First-principles data

r2SCAN ΔSCF on r2SCAN+rVV10 geometries run on hydroxylated wurtzite ZnO(0001), with 5.6 bridging OH per nm², surface Zn atom (bonded to 3 O, and to O of the adsorbate; 1.3 Å below the adsorbate-free surface's top heavy atom) beside adsorbed atomic O, coverage 0.92 per nm² (remark: the slab has an unscreened polarization field; a bond of the surface opens) finished: ΔBE_final(Zn 2p3/2) vs. substrate peak = 0.20 eV